* Ca-La-Pt compound CaLaPt in Cmcm, No. 63: GGA-PBEsol N(E) within ~0.2 eV of EF 0.820 states/eV per atom, G_VRH 16.72 GPa, Young's modulus E in the Hill approximation 44.22 GPa, Hill-averaged Poisson ratio 0.323, longitudinal sound velocity vl (polycrystalline) 3.048 km s⁻¹, transverse sound velocity vt of the polycrystalline aggregate 1.559 km s⁻¹
* Sn3Ge3Se2S2Te2 in Cm, No. 8: r²SCAN50 (remark: doubtful: it includes the strain energy of another functional's geometry) Sn3Ge3Se4Te2–Sn3Ge3S4Te2 mixing energy (Cm endmembers as reference) -1.447 meV/atom
* hafnium zirconium tin nitride HfZr3Sn2N2 in P3m1, No. 156: optB88-vdW (remark: doubtful: it includes the strain energy of another functional's geometry) E_form -1.2 eV per atom
* W3MoS4Te4 in P3m1, -3% biaxial strain in the (0001) plane: PET-OMAD-S+D3(BJ) (machine-learned potential) volume 19 A^3/atom
* MgCd3SeTe3 in Pmm2, No. 25, +1% strain applied along the [010] axis: HSE06 computed minimum vertical band gap 1.750 eV
* AuPSe2 in Pm, No. 6: optB88-vdW volume 26 A^3/atom
* B7N4P3 in I-4m2, No. 119: mBJ reciprocal of the direction-averaged inverse hole effective mass 0.439 mₑ
* Ta-Mo compound Ta5Mo in Cmmm, No. 65: PBEsol+DMFT maximum dynamically screened moment of a d shell in the paramagnetic state 0.045 Bohr magnetons, maximum short-time (τ = 0) d-shell moment 1.720 Bohr magnetons, quasiparticle mass renormalization 1.011